Task: estimate the DFT (PBE) result for wurtzite gallium nitride.
Answer: a-axis lattice constant 3.218 Å, lattice constant c 5.243 Å, D_calc 5.912 g/cc and avg. NN distance r_NN 1.967 Å
When it is measured, a = 3.189, c = 5.186 Å (wurtzite, single crystal, 5e+19 carriers per cm³, 298 K, high-pressure grown platelets) and the density is 6.1 g/cm³ (hexagonal, 293 K).

Q: What does DFT (r2SCAN) give for La1 Nb2 O8 Y1 [No. 3] (ε_biax = +1.5% in the (100) plane)?
A: The a-axis lattice constant is 5.138 Å, the lattice parameter b is 5.659 Å, the lattice constant c is 5.491 Å, the D_calc is 5.662 g/cc, the avg. NN distance r_NN is 1.984 Å and the distance from niobium to the closest atom in its first coordination shell is 1.852 Å.